- CoFe [Cmmm], (100) surface, 6.9 Å film: PBEsol mean nearest-neighbour (NN) spacing 2.363 angstrom, geometric slab thickness excluding atomic radii 5.504 angstrom, minimum atomic pair distance r<sub>min</sub> 2.339 angstrom